DFT results

RuH$_{2}$(PF$_{3}$)$_{2}$ on Al/Ru-terminated RuAl(110) was studied in rev-vdW-DF2 (remark: a bond is so stretched that an adsorbate may be little more than its pieces; a ligand is bound by another atom than usual), where its longest Ru-H bond length in the adsorbate equals 1.85 Å.